Simulation summary

crystal & space group & method & rms displacement at 298 K (Tl, c) [Å] & rms displacement at 298 K (Tl, perpendicular to c) [Å] & rms displacement at 298 K (Te, c) [Å] & rms displacement at 298 K (Te, perpendicular to c) [Å] & rms displacement at 298 K (O, c) [Å] & rms displacement at 298 K (O, perpendicular to c) [Å] \\
\hline
Tl$_6$TeO$_{12}$ & R$\bar{3}$ & DFT (r2SCAN) & 0.081 & 0.081 & 0.067 & 0.063 & 0.089 & 0.093 \\